| crystal | case | theory | remark | result |
|---|---|---|---|---|
| hydroxylated α-Al$_2$O$_3$ (0001) facet with bridge-bonded OH at a surface concentration of 15.3/nm² | surface O atom (bonded to 2 Al, and to Zr of the adsorbate; level with the adsorbate-free surface's top heavy atom; one of 2 alike) beside the adsorbed product of the step O-H* + O-Zr(NMe2)3* → (O)2Zr(NMe2)2* + HNMe2 (earlier: Zr(NMe2)4 binds at O-H and loses NMe2 as HNMe2), coverage = 0.73/nm2 | HSE06 ΔSCF on r2SCAN+rVV10 geometries | its lab check passed, but had no case like this; the product may have lower forms | core-level O 1s binding energy (from the vacuum level of the adsorbate-free surface, calibrated to one measured line) 533.94 eV; core-level O 1s binding-energy shift (relative to the substrate's own line) -0.21 eV |
| clean Mo(110) surface | O atom (in MoO2; bonded to Mo, and to 2 Mo of the surface) of the adsorbed product of the step MoO2Cl* → MoO2* + Cl* (earlier: MoO2Cl2 dissociates at its bond to Cl), coverage = 0.89/nm2 | r2SCAN ΔSCF on r2SCAN+rVV10 geometries | its lab check passed, but had no case like this; the product may have lower forms | core-level O 1s binding energy (from the Fermi level, calibrated to one measured line) 530.21 eV |
| amorphous SiO2 with 4.1 OH per nm² | surface O atom (bonded to Si, and to B of the adsorbate; 0.5 Å below the adsorbate-free surface's top heavy atom; one of 3 alike) beside the adsorbed product of the step O-H* + (O)2BCl* → (O)3B* + HCl (earlier: BCl3 binds at O-H and loses Cl as HCl, then the grafted group loses Cl as HCl to another O-H), coverage 0.69 per nm² | r2SCAN ΔSCF on r2SCAN+rVV10 geometries | its lab check passed, but had no case like this; one small patch, and a learned potential made the glass; the surface is metastable, as it has a lower form; the product may have lower forms | core-level O 1s binding energy (from the vacuum level of the adsorbate-free surface, calibrated to one measured line) 538.22 eV; core-level O 1s binding-energy shift (relative to the substrate's own line) 0.02 eV; initial-state part of the O 1s shift (relative to the substrate's own line) -0.29 eV; final-state (screening) part of the O 1s shift (relative to the substrate's own line) 0.31 eV |
| hydroxylated monoclinic HfO2(-111), with 2.3 terminal OH and 2.3 bridging OH per nm² | O atom (bonded to C, and to Hf of the surface) of intact adsorbed EtCOOH, coverage 0.76 per nm² | PBEsol ΔSCF on r2SCAN+rVV10 geometries | its lab check passed, but had no case like this; at best metastable, as a reacted form is lower | core-level O 1s binding energy (from the vacuum level of the adsorbate-free surface, calibrated to one measured line) 537.47 eV; core-level O 1s binding-energy shift (relative to the substrate's own line) 2.12 eV |
| bare a-InGaZnO$_4$ | O atom (bonded to 2 H, and to Zn of the surface; donating an H bond to O) of intact adsorbed H2O, coverage = 0.86/nm2 | PBEsol ΔSCF on r2SCAN+rVV10 geometries | its lab check passed, but had no case like this; one small patch, and a learned potential made the glass; at best metastable, as a reacted form is lower | core-level O 1s binding energy (from the vacuum level of the adsorbate-free surface, calibrated to one measured line) 539.46 eV; core-level O 1s binding-energy shift (relative to the substrate's own line) 3.37 eV |
| TaN(100) (cubic, clean, distorted) | O atom (bonded to H and C, and to Ta of the surface) of intact adsorbed HCOOH, coverage = 0.65/nm2 | RPBE ΔSCF on r2SCAN+rVV10 geometries | its lab check passed, but had no case like this; the thin slab distorts; the surface is metastable, as it has a lower form; the slab is probably too thin, so it may be 0.4 eV off; at best metastable, as a reacted form is lower | core-level O 1s binding energy (from the Fermi level, calibrated to one measured line) 533.50 eV |
| Ru(0001) slab with an ordered (2×2) overlayer of O adatoms in threefold hcp positions (¼ monolayer) | O atom (in C9H9O3Ru; bonded to C, and to Ru of the surface; one of 2 alike) of the adsorbed product of the step Ru(dmbd)(CO)3 → C9H9O3Ru* + H* (Ru(dmbd)(CO)3 dissociates at a C-H bond of one of the diene's methyls; dmbd = 2,3-dimethylbutadiene), coverage = 0.99/nm2 | r2SCAN ΔSCF on r2SCAN+rVV10 geometries | its lab check passed, but had no case like this; the product may have lower forms | core-level O 1s binding energy (from the Fermi level, calibrated to one measured line) 530.98 eV |
| bare hexagonal La$_2$O$_3$(0001) surface | surface O atom (bonded to 5 La; 2.0 Å below the adsorbate-free surface's top heavy atom) beside the adsorbed product of the step HfCl4 → HfCl3* + Cl*, coverage = 0.83/nm2 | r2SCAN ΔSCF on r2SCAN+rVV10 geometries | its lab check passed, but had no case like this; the product may have lower forms; a little less sure, as it converged slowly | core-level O 1s binding energy (from the vacuum level of the adsorbate-free surface, calibrated to one measured line) 532.97 eV |
| Ir(111), with a quarter layer of O in fcc hollows (2×2) | O atom (in C2F3O2; bonded to C, and to Ir of the surface; one of 2 alike) of reacted CF3COOH (split into C2F3O2 (on Ir) and H (on O)), coverage 0.98 per nm² | r2SCAN ΔSCF on r2SCAN+rVV10 geometries | its lab check passed, but had no case like this; other products may be lower | core-level O 1s binding energy (from the Fermi level, calibrated to one measured line) 531.80 eV |
| a-Al$_2$O$_3$ with W(110) top and bottom electrodes | O atom (bonded to 3 Al at 1.78 to 1.88 Å; 5.2 Å into the amorphous Al2O3 from the electrode's outer plane) in a stack | r2SCAN ΔSCF | atoms' shifts narrowly missed their lab check; one small model of the interface; the stack has a lower, rebuilt form; the oxide's binding energies are probably too high | core-level O 1s binding energy (from the Fermi level, calibrated to one measured line) 532.63 eV |
| hydroxylated anatase TiO2(001), with 4.7 terminal OH per nm² | O atom (in C4H13N2OTi; bonded to H and Ti; accepting an H bond from O) of the adsorbed product of the step O-Ti(NMe2)3* + H2O → O-Ti(NMe2)2(OH)* + HNMe2 (earlier: Ti(NMe2)4 binds at O-H and loses NMe2 as HNMe2), coverage 0.78 per nm² | PBEsol ΔSCF on r2SCAN+rVV10 geometries | its lab check passed, but had no case like this; the real surface's full reconstruction is left out; the product may have lower forms | core-level O 1s binding energy (from the vacuum level of the adsorbate-free surface, calibrated to one measured line) 536.92 eV; core-level O 1s binding-energy shift (relative to the substrate's own line) 1.24 eV |
| clean MgO(100) | O atom (bonded to H and C, and to Mg of the surface; donating an H bond to O) of intact adsorbed acetylacetone (enol), coverage = 0.71/nm2 | HSE06 ΔSCF on r2SCAN+rVV10 geometries | at best metastable, as a reacted form is lower; less sure, as electrons probably drifted into a level that the hole pulls down | core-level O 1s binding energy (from the vacuum level of the adsorbate-free surface, calibrated to one measured line) 538.59 eV; core-level O 1s binding-energy shift (relative to the substrate's own line) 4.90 eV |
| (111) surface of TiN with a full oxygen overlayer where the next nitrogen layer would lie and hydrogen on every third oxygen atom | surface O atom (bonded to 3 Ti, and to Hf of the adsorbate; 0.1 Å above the adsorbate-free surface's top heavy atom) beside intact adsorbed HfF4, coverage = 1.08/nm2 | PBEsol ΔSCF on r2SCAN+rVV10 geometries | its lab check passed, but had no case like this; an idealized termination | core-level O 1s binding energy (from the Fermi level, calibrated to one measured line) 530.94 eV |
| bare (100)-oriented silicon surface with asymmetric dimers in a primitive (2×2) pattern | O atom (bonded to H and C) of intact adsorbed HCOOH, coverage = 0.85/nm2 | r2SCAN ΔSCF on r2SCAN+rVV10 geometries | at best metastable, as a reacted form is lower | core-level O 1s binding energy (from the vacuum level of the adsorbate-free surface, calibrated to one measured line) 537.13 eV |
| β-Si3N4(0001) with 6.0 NH2 and 6.0 NH per nm² | O atom (in C4H8O; bonded to C, and to Si of the surface) of reacted butanal (turned into C4H10NO (with NH2 from the slab, on Si)), coverage 0.67 per nm² | HSE06 ΔSCF on r2SCAN+rVV10 geometries | its lab check passed, but had no case like this; other products may be lower | core-level O 1s binding energy (from the vacuum level of the adsorbate-free surface, calibrated to one measured line) 535.76 eV |
| clean GaAs(110) | O atom (bonded to 3 Ga of the surface) of reacted O3 (split into O2 (on As and Ga) and O (on Ga)), coverage = 0.74/nm2 | r2SCAN ΔSCF on r2SCAN+rVV10 geometries | its lab check passed, but had no case like this; other products may be lower | core-level O 1s binding energy (from the vacuum level of the adsorbate-free surface, calibrated to one measured line) 535.46 eV |
| fluorinated wurtzite ZnO(0001), with 5.6 bridging F per nm² | surface O atom (bonded to 4 Zn; 1.7 Å below the surface's top heavy atom; one of 6 alike) | HSE06 ΔSCF on r2SCAN+rVV10 geometries | its lab check passed, but had no case like this; the slab has an unscreened polarization field | core-level O 1s binding energy (from the vacuum level, calibrated to one measured line) 535.91 eV |
| (010)-oriented monoclinic HfO$_2$ between two (001)-oriented TiN electrodes | added O atom (bonded to 5 Ti at 2.12 to 2.22 Å; in the electrode's outer plane) at O on N's site (in the electrode's outer plane) in a stack | LAK ΔSCF on r2SCAN geometries | atoms' shifts narrowly missed their lab check; one small model of the interface; the stack has a lower, rebuilt form; the oxide's binding energies are probably too high | core-level O 1s binding energy (from the Fermi level, calibrated to one measured line) 530.86 eV |
| TiN(001)/a-ZrO$_2$/TiN(001) (+5.2 O/nm²) | O atom (bonded to 3 Zr at 2.08 to 2.22 Å; 4.0 Å into the amorphous ZrO2 from the electrode's outer plane) in a stack | PBEsol ΔSCF on r2SCAN geometries | atoms' shifts narrowly missed their lab check; one small model of the interface; the oxide's binding energies are probably too high | core-level O 1s binding energy (from the Fermi level, calibrated to one measured line) 529.87 eV |
| ZrO$_2$($\bar{1}$11) (monoclinic, hydroxylated, bridging OH at 4.5 nm⁻²) | O atom (bonded to C, and to Zr of the surface) of intact adsorbed acetic acid, coverage = 0.75/nm2 | PBEsol ΔSCF on r2SCAN+rVV10 geometries | its lab check passed, but had no case like this; at best metastable, as a reacted form is lower; a bond of the surface opens | core-level O 1s binding energy (from the vacuum level of the adsorbate-free surface, calibrated to one measured line) 536.88 eV; core-level O 1s binding-energy shift (relative to the substrate's own line) 2.05 eV |
| clean Cu(111) surface | O atom (in O3Ru; bonded to Ru) of the adsorbed product of the step RuO4 → RuO3* + O*, coverage = 1.14/nm2 | PBEsol ΔSCF on r2SCAN+rVV10 geometries | its lab check passed, but had no case like this; the product may have lower forms | core-level O 1s binding energy (from the Fermi level, calibrated to one measured line) 529.71 eV |